| formula | space group | case | functional | work function [eV] |
|---|---|---|---|---|
| YCu₄Si₂ | P4₂/mnm, tetragonal | (210) surface plane | r2SCAN | 3.62 |
| Ni₃ZnB₂ | C2/m, monoclinic | (001) surface plane, without spin polarization | r2SCAN | 3.74 |
| Nb5SiB2 | I4/mcm | (100) surface | r2SCAN | 3.36 |
| BaCu₄As₃ | P4/mmm, tetragonal | (102) surface plane | r2SCAN | 4.30 |
| Ti₃Nb₂Mo | P2₁/m, monoclinic | (013) surface plane | r2SCAN | 4.47 |
| Mo₃B | Cmcm, orthorhombic | (010) surface plane | r2SCAN | 4.68 |
| Zr₂Fe₃Al | P6₃/mmc, hexagonal | (101̄0) surface plane | r2SCAN | 3.78 |
| Ta₄W | I4/m, tetragonal | (231) surface plane | r2SCAN+rVV10 | 4.32 |